Within rMS-RPBEl, hexagonal FePd$_3$ in P6$_3$/mmc is found to have a density of states N(E) averaged over approximately E$_F$ ± 0.4 eV of 0.750 states/eV per atom, a spin polarisation of the electronic states near the Fermi level of -36.72 % and a highest spin magnetic moment among all atomic sites of 3.419 Bohr magnetons. When FePd3 (AuCu3 type, Pm-3m) is measured, the ordered moment is 2.73 μB (for Fe, literature value, atomic order possibly incomplete).

Bi$_\text{Ti}$ in L12 TiRh$_3$ (25% Bi substitution) was studied in PBEsol+SOC, where its density of states N(E) averaged over approximately E$_F$ ± 0.4 eV equals 0.830 states/eV per atom.

The (001) surface of orthorhombic LaIrIn$_4$ in Pmma (14.9-Å-thick slab) was studied in vdW-DF-C09, where its work function Φ equals 3.06 eV.

Ni$_\text{Nb}$ in rhombohedral KNbO$_3$ in R3m (25% Ni substitution) was studied in DD-RSH-CAM (remark: doubtful), where its calculated width of the largest electronic gap close to E$_F$ equals 1.874 eV, its calculated energy separation between the highest filled and lowest empty states equals 1.184 eV, its total spin moment m$_s$ of the cell equals 1 Bohr magnetons and its highest spin magnetic moment among all atomic sites equals 1.720 Bohr magnetons.

Al$_\text{Zn}$ (site 6 of 7) in monoclinic ordered Cd$_{0.125}$Zn$_{0.875}$Te in Cm (1 of 21 replaced) was studied in PET-MAD-S 1.6 (machine-learned potential), where its substitution energy E$_{sub}$ equals 0.34 eV.

Sn$_\text{Ga}$ in cubic TiIrZnGa in F-43m (1 of 8 replaced) was studied in WC (remark: doubtful), where its total spin moment m$_s$ of the cell equals 0.000 Bohr magnetons and its highest spin magnetic moment among all atomic sites equals 0.000 Bohr magnetons.

The (11-20) surface of SrCaZn2Sn2 in P3m1 (7.0 Å film) was studied in vdW-DF2, where its density of states N(E) averaged over approximately E$_F$ ± 0.2 eV equals 0.387 states/eV per atom.

Within HSE06+D3(BJ), monoclinic NbAsSe$_5$ in P2$_1$/m (remark: doubtful: it includes the strain energy of another functional's geometry) is found to have a formation energy per atom of -0.45 eV atom⁻¹.

Within hybrid DFT (HSE06), the (010) surface of monoclinic Ca$_3$Zn$_2$Si$_4$ in C2/m (6.1-Å-thick slab) (remark: doubtful: it includes the strain energy of another functional's geometry) is found to have a surface energy σ of 1.05 J m-2.

Within HSE12s, the (110) surface of Au4Ag4Sn in I4/mmm (12.6 Å film) (remark: doubtful) is found to have a density of states N(E) averaged over approximately E$_F$ ± 0.2 eV of 0.220 states/eV per atom.

Within hybrid DFT (HSE06), orthorhombic SrPb$_3$S$_4$ in Cmmm is found to have a calculated width of the largest electronic gap close to E$_F$ of 1.273 eV and a calculated energy separation between the highest filled and lowest empty states of 1.273 eV.

Within r2SCAN+SOC, Na$_\text{Sr}$ in rhombohedral SrIrRh$_2$Ga$_4$ in R-3m (1 of 4 replaced) is found to have a density of states N(E) averaged over approximately E$_F$ ± 0.4 eV of 0.348 states/eV per atom.

Within DFT-PBEsol, rhombohedral CaHgBr$_2$ in R-3m is found to have an electron band mass of 0.60 m0.

Within WC, O$_\text{i}^{0}$ in cubic CuCr$_2$O$_4$ (28-atom supercell) is found to have a density of states N(E) averaged over approximately E$_F$ ± 0.4 eV of 0.489 states/eV per atom, a spin polarisation of the electronic states near the Fermi level of 98.00 %, a total spin moment m$_s$ of the cell of 20 Bohr magnetons and a highest spin magnetic moment among all atomic sites of 2.641 Bohr magnetons.

Within N12-SX, the (0001) surface of Cs2CeCl6 in P-3m1 (6.0 Å film) is found to have a calculated band gap of 4.14 eV.

Within hybrid DFT (HSE06), V$_\text{O}^{0}$ (site 1 of 3) in orthorhombic RbO$_4$Br in Pnma (vs. pure elements, 48 atoms/cell) is found to have a defect formation enthalpy ΔH$_f$ of -0.57 eV.

orthorhombic Sr$_2$Zn$_2$BiAsF$_2$ in Imma was studied in DFT-PBEsol, where its largest normal-mode wavenumber at the simulation cell's Brillouin-zone center equals 292.1 cm⁻¹.

Within mBJ, triclinic MgGaAlSe$_3$Te in P1 is found to have a hole eff. mass (directional harmonic avg.) of 1.154 m0.

monoclinic ordered In$_{0.5}$Al$_{0.5}$Se in Cc was studied in DFT-PBEsol, where its formation energy per atom equals -0.60 eV atom⁻¹.

Within vdW-DF3-opt1, the (11-20) surface of hexagonal Ba$_4$PdCuZn$_2$ in P-6m2 (11.2-Å-thick slab) is found to have a density of states N(E) averaged over approximately E$_F$ ± 0.2 eV of 0.866 states/eV per atom.

Within DFT (r2SCAN), the (11-20) surface of trigonal CaAu$_2$AgAl$_2$ in P-3m1 (8.9-Å-thick slab) is found to have a density of states N(E) averaged over approximately E$_F$ ± 0.2 eV of 0.406 states/eV per atom.

A neutral Hf vacancy (15-fold site) in Hf2RuSi2 in C2/m (30-atom cell) was studied in DFT (r2SCAN), where its average outward displacement of the defect's nearest neighbors equals -0.006 Å and its max. displacement of host atoms equals 0.184 Å.

The (100) surface of LaRuSn3 in I4mm (4.7 Å film) was studied in hybrid DFT (HSE06) (remark: doubtful), where its density of states N(E) averaged over approximately E$_F$ ± 0.2 eV equals 0.346 states/eV per atom.

Within hybrid DFT (HSE06), the (010) surface of monoclinic ordered Cd$_{0.25}$Zn$_{0.75}$S$_{0.75}$Te$_{0.25}$ in Cm (9.9-Å-thick slab) is found to have an IP of 6.07 eV.

Within hybrid DFT (HSE06), Mn$_\text{Mo}$ in trigonal Ta$_5$Mo in P-3m1 (1 of 6 replaced) is found to have a substitution energy E$_{sub}$ of 2.10 eV.

Within HISS+SOC, the (100) surface of tetragonal ordered InAs$_{0.2}$Sb$_{0.8}$ in I-4 (15.2-Å-thick slab) is found to have an IP of 4.61 eV.

monoclinic Sr$_2$CuP$_2$O$_8$ in C2/m was studied in hybrid DFT (HSE06) (remark: not the ground state), where its calculated band gap equals 3.67 eV.

Within DFT (r2SCAN), rhombohedral NiSnBi in R-3m is found to have an a-axis lattice constant of 4.245 Å, a c-axis length of 26.88 Å, a density of 9.176 g/cm3, a nearest-neighbor distance averaged over all atoms of 2.636 Å and a shortest interatomic distance d$_{min}$ of 2.565 Å.

monoclinic BaSeP$_2$O$_8$ in C2/m was studied in sX-LDA (remark: doubtful), where its electron band mass equals 0.96 m0.

Ca2Pb in Pnma was studied in PET-OMat-S+D3(BJ) (machine-learned potential), where its volume per atom equals 30.4 Å³ per atom.

The (100) surface of orthorhombic TaCo$_5$ in Cmmm (7.1-Å-thick slab) was studied in DFT (LDA), where its magnetic moment equals 0.89 μB/atom.

Within DFT (r2SCAN), the (101) surface of tetragonal NbAu$_2$Zn$_3$ in P4/mmm (11.1-Å-thick slab) is found to have a work function Φ of 4.67 eV.